Calculated properties

With ωB97X-D3(BJ), we obtain for gaseous MoH2F3 (name: trifluorodihydridomolybdenum) a charge on the Mo atom from Hirshfeld population analysis (HPA) of 0.84 e, a q_Hirshfeld per H atom of -0.05 e, a minimum Hirshfeld atomic charge q(F) of -0.27 e, a maximum Hirshfeld atomic charge q_max(F) of -0.23 e, a Hirshfeld spin population on the Mo atom of 0.85 and an integrated spin density on each H atom (Hirshfeld partitioning) of 0.00.